First-principles data

Task: estimate the OFR2 result for Co7Pt (space group Fm-3m, No. 225).
Answer: magnetic moment 1.51 μB/atom

Q: What does r²SCAN give for a (110) slab of CrIr4 (about 8 Å thick ({210} on the underlying cubic axes))?
A: The magnetic moment is 0.51 μB/atom.

Task: estimate the HISS result for FeBi2F8 (space group C2/m, No. 12).
Answer: magnetic moment 0.36 μB/atom

Q: What does r²SCAN give for a (100)-oriented surface of Fe4Pt2Pd2Ni (space group C2/m, No. 12) (10.7 Å film)?
A: The magnetic moment is 1.68 μB/atom.

Q: What does GGA-PBEsol give for a (001)-oriented surface of Ti2NbPt3 (space group Imma, No. 74) (11.8 Å film)?
A: The magnetic moment is 0.00 μB/atom.

Q: What does r²SCAN give for KGdTe2 (space group R-3m, No. 166)?
A: The magnetic moment is 1.75 μB/atom.

Q: What does GGA-PBEsol give for SrRhF6 (space group R-3m, No. 166)?
A: The magnetic moment is 0.12 μB/atom.

Q: What does HSE12s give for MnPdP (space group P4/nmm)?
A: The magnetic moment is 0.98 μB/atom.